GGA-PBEsol run on substitutional Cl on the Al site at the metastable variant of the Σ5 (310)[001] symmetric tilt grain boundary in θ-CuAl₂, one impurity atom per 0.91 nm² (remark: not checked against measurements; a lower structure may exist; the solute relaxes over 1 Å off that site) finished: ΔE_seg for the lowest-energy segregation site, bulk CuAl2 substitutional reference (negative = attractive) = -1.61 eV